First-principles data

r2SCAN+rVV10 with HSE06 band edges predicts that WSi2(001)/Cu2SiS3(010) (remark: this method failed a lab check: a barrier's change between two metals on one substrate) has a Schottky barrier Φ_n of 1.53 eV and a Schottky barrier Φ_p of 0.976 eV.
r2SCAN+rVV10 gives CaCu6Ge2 [P4/mmm] a work of adhesion to a (0001) sapphire substrate from r2SCAN with rVV10 dispersion of 1.85 J m-2 and a r2SCAN+rVV10 ratio of work of adhesion on sapphire(0001) to work of cohesion of 0.68.
r2SCAN+rVV10 predicts that the K2PtCl6(111)/Ag2SiS3(10-1) interface, fit 2 has a work of separation per unit area of 0.243 J m-2, a closest atomic contact across the interface of 2.78 Å and a dipole potential step across the interface of -0.467 eV.
r2SCAN+rVV10 predicts that the In2S3(001)/AgScSe2(10-14) interface has a work of separation per unit area of 0.678 J m-2, a closest atomic contact across the interface of 2.48 Å and a dipole potential step across the interface of 0.135 eV.
r2SCAN+rVV10 predicts that the Sn(110)/Ba2PCl(0001) interface (remark: this method failed a lab check: work of separation) has a work of separation per unit area of 0.409 J m-2.
r2SCAN+rVV10 with HSE06 band edges gives NaH(100) on top of KCl(100) a valence band offset ΔE_v (positive if lower in KCl) of 2.58 eV and a conduction band offset ΔE_c (positive if lower in KCl) of 0.884 eV.
r2SCAN+rVV10 gives ZrGeO4 [I41/a] a DFT (r2SCAN+rVV10) work of adhesion to the aluminum (111) surface of 1.63 J m-2, an excess energy per unit area of the interface with aluminum (111) at the r²SCAN+rVV10 level of 0.86 J m-2 and a wetting ratio with the aluminum (111) surface calculated using r2SCAN with the rVV10 van der Waals correction of 0.741.
r2SCAN+rVV10 with HSE06 band edges gives I4/mmm BaO2(001) on C2/m Ga2O3(100) a valence band offset ΔE_v (positive if lower in Ga2O3) of 1.91 eV and a conduction band offset ΔE_c (positive if lower in Ga2O3) of 1.60 eV.